Calculated properties

PBEsol gives MgIn$_2$Te$_4$ (No. 82) (remark: doubtful) a mean high-frequency relative permittivity of 9.266 and a long-wavelength refractive index n$_∞$ averaged over polarisation directions of 3.044. LDA gives InAlN2 (P3m1) (remark: doubtful) a mean high-frequency relative permittivity of 6.257.